First-principles data

Formula, Space group, Case, Theory, Remark, Result
wurtzite GaN, P63mc, "Ca on Ga's site next to interstitial F, in its lowest form at each charge", HSE06, not checked against measurements, "ε(-1/-2) − E_VBM at ΔV/V = -1.5% (hydrostatic) 1.362 eV; ε(-1/-2) − E_VBM at ΔV/V = +1.5% (hydrostatic) 1.315 eV; defect level E(-1/-2) − E_v, (001) biaxial strain of -2% 1.331 eV; defect level E(-1/-2) − E_v, (001) biaxial strain of +2% 1.204 eV; Fermi level above E_V at which the stable charge state changes between -1 and -2, for the lowest-energy defect orientation at -1% strain under uniaxial stress along [100] 1.296 eV; Fermi level above E_V at which the stable charge state changes between -1 and -2, for the lowest-energy defect orientation at +1% strain under uniaxial stress along [100] 1.310 eV"
ordered Hf₀.₅Zr₀.₅O₂, Pc, "substitutional Y impurity at the Zr site paired with a substitutional C impurity at the O site, atomically ordered alloy, global-minimum geometry for each charge state q", HSE06, the supercell may bias an open shell's anisotropy; its two charges lie on unlike sites or axes; not checked against measurements, "ε(+2/+1) − E_VBM at ΔV/V = -1.5% (hydrostatic) 2.945 eV; ε(+2/+1) − E_VBM at ΔV/V = +1.5% (hydrostatic) 3.057 eV; defect level E(+2/+1) − E_v, (001) biaxial strain of -2% 2.993 eV; defect level E(+2/+1) − E_v, (001) biaxial strain of +2% 3.022 eV; ε(+2/+1) − E_VBM under [100] uniaxial stress at -1% strain 2.938 eV; ε(+2/+1) − E_VBM under [100] uniaxial stress at +1% strain 3.062 eV"
4H-SiC, -, "Si-on-C antisite paired with a substitutional Al impurity at the Si site, minimum-energy configuration at every charge state", HSE06, not checked against measurements, "ε(+1/0) − E_VBM at ΔV/V = -1.5% (hydrostatic) 0.794 eV; ε(+1/0) − E_VBM at ΔV/V = +1.5% (hydrostatic) 0.701 eV; defect level E(+1/0) − E_v, (001) biaxial strain of -2% 0.572 eV; defect level E(+1/0) − E_v, (001) biaxial strain of +2% 0.733 eV; ε(+1/0) − E_VBM under [100] uniaxial stress at -1% strain 0.660 eV; ε(+1/0) − E_VBM under [100] uniaxial stress at +1% strain 0.726 eV"